DFT results

Within transition-state theory on rev-vdW-DF2//r2SCAN+rVV10, RuO4 adsorbed on a full inhibitor layer of 2,2,6,6-tetramethyl-3,5-heptanedione (enol) (bound by Hthd + OH* → C11H19O2* + H2O; 1.4 per nm²), less one molecule per cell, on amorphous SiO₂ with 4.1 OH per 100 Å² of surface (1.45 nm² cell) (remark: not checked against measurements; one patch of a glass that a learned potential made; the slab has a lower form; with estimated vibrations) is found to have an activation energy for molecular desorption from the Arrhenius equation at 250 °C of 0.27 eV, a log10 k_des (k_des in s⁻¹) for desorption of the intact molecule at 150 °C of 12.1 and a log10 k_des (k_des in s⁻¹) for desorption of the intact molecule at 250 °C of 12.8.